LDA (VWN) predicts that the (0001) surface plane of hcp Co (12.1-Å-thick slab) has an electronic density of states near the Fermi level (within about 0.2 eV) of 0.913 states/eV per atom, a spin polarisation near the Fermi level of -64.25 % and a largest on-site spin moment of 1.736 Bohr magnetons.